Calculated properties

Within LDA, InY₂Mg (space group Fm3̄m) is found to have a density of states within about 0.2 eV of the Fermi level of 0.714 states/eV per atom, a mean Fermi velocity of 2.742 10⁵ m/s, a shear modulus (Hill average) of 31.60 GPa, a Young's modulus (Hill average) of 80.98 GPa, an elastic constant C11 of 77.74 GPa and an elastic constant C12 of 53.79 GPa.

SnNi₃ (space group P6₃/mmc) (+0.8% isotropic strain within the (0001) plane) was studied in PET-OMAD-S (machine-learned potential), where its lowest optical phonon at the zone centre (negative if imaginary) equals 96.09 cm⁻¹.

Within rVV10, Sc₄Ba₃O₉ (space group R3̄) (remark: doubtful: it includes the strain energy of another functional's geometry) is found to have a formation energy of -3.47 eV per atom.

TlAgS (space group Pnma) was studied in r²SCANh, where its calculated smallest direct gap equals 1.142 eV.

Ga₄PN₂Sb (space group P4̄m2) was studied in r2SCAN, where its formation energy equals -0.10 eV per atom.

Within r²SCAN+rVV10, Al₄Sc₃YGe₄ (space group Cm) (remark: doubtful: it includes the strain energy of another functional's geometry) is found to have a formation energy of -0.67 eV per atom.

AlGaBAs₃ (space group P3m1) was studied in SOGGA11, where its formation energy equals -0.11 eV per atom.

Within r2SCAN, GaIn₄P₂Sb₃ (space group R3m) is found to have a lowest optical phonon at the zone centre (negative if imaginary) of 28.06 cm⁻¹.